Calculated properties

Task: estimate the rev-vdW-DF2 result for neutral antisite Te on the Ge sublattice in Sc2Ge2Te5 in P-3m1 (supercell of 36 atoms).
Answer: mean outward NN displacement Δr around the defect 0.147 Å and displacement d_max of the most displaced host atom 0.167 Å